Computed values

Q: What does r2SCAN+rVV10 give for a free-standing (101) slab of polar orthorhombic (Pca21) HfO₂ with 8 cation layers (c is the polar axis, O adatoms bound as peroxide, 1 per 36 Å² on each surface) (remark: not checked against measurements)?
A: The total energy of the corresponding bulk phase relative to the bulk m-phase (P21/c) is 44.8 meV per cation.